First-principles data

crystal & system & theory & remark & initial-state Ga 1s binding energy relative to the average for gallium in the defect-free film [eV] & initial-state chemical shift of the Ga 1s XPS binding energy from the same atom's defect-free value [eV] \\
\hline
amorphous InGaZnO4 of low density (5.24 g/cm³) & Ga atom (bonded to 5 O; to 4 O without the defect; 2.56 Å from the defect) at an O vacancy (charge 0; the missing O was bonded to 2 Ga and 1 Zn; nearest metals Zn at 1.5 Å, Ga at 1.5 Å, Ga at 2.6 Å, In at 3.3 Å and In at 3.8 Å) & DFT (r2SCAN) & not checked against measurements; a learned potential made the glass; includes a lasting rearrangement of the glass; with the core hole its sign may differ & -0.20 & -0.50 \\